Calculated properties

We ran HSE06 on Li on Ga's site next to Sc on Ga's site in wurtzite GaN (P63mc) (charge -1, spin 1/2, about C1 symmetry, nucleus: N with 3 Ga at 1.94 to 1.95 Å and 1 Li at 2.36 Å, with the most spin) and found that its atomic p spin population ρ_p (PAW sphere) is 0.517 electrons.
When a Zn atom (bonded to 5 O at 1.99 to 2.15 Å) in amorphous oxide with a metal composition of In:Ga:Zn = 2:1:1 (defect-free, melt-quenched sample 8) is calculated with r2SCAN with semicore states (remark: such values missed their lab check; a learned potential made the glass), the C_Q(⁶⁷Zn) is 19.6 MHz.